Calculated properties

Compound  Symmetry  Functional  Remark  Heat of formation [eV/atom]  measured
In3GaAs3Bi  Amm2  PW91  doubtful: it includes the strain energy of another functional's geometry  -0.13  -
ZnMnSSe  R3m  DFT (PBEsol)  not the ground state  -0.41  -
Ta5Nb3C8  R-3m  DFT (PBEsol)  -  -0.67  -
Zr4AlN3  P6_3/mmc  DFT (PBEsol)  -  -1.61  -
GaCBr  P-3m1  DFT-LDA  -  -0.06  -
LiPdAl2  Fm-3m  rSCAN  -  -0.66  -
ordered MgSe0.25Te0.75  Pm  DFT (PBEsol)  -  -0.91  -
Fe2Co4CdSi  R-3m  DFT (PBEsol)  -  -0.11  -
K2NaMnAs2  Ibam  DFT (PBE)  -  -0.38  -
Sc5TiN6  P-3m1  AM05  doubtful: it includes the strain energy of another functional's geometry  -2.19  -
Ca4SbI5  I4/mmm  PET-OMAD-S+D3(BJ) (machine-learned potential)  -  -1.68  -
Zr3RuN4  P-6m2  RPBE  doubtful: it includes the strain energy of another functional's geometry  -0.96  -
GeS  Cmcm  rev-vdW-DF2  -  -0.36  GeS (orthorhombic, Pnma): formation enthalpy -69 kJ/mol
Mo2ZrN3  P-3m1  MACE-MPA-0 (machine-learned potential)  -  -0.66  -
CSi9  I-4  SevenNet-0 (machine-learned potential)  -  0.12  -
B6N5As  Amm2  SevenNet-0 (machine-learned potential)  doubtful: it includes the strain energy of another functional's geometry  -0.62  -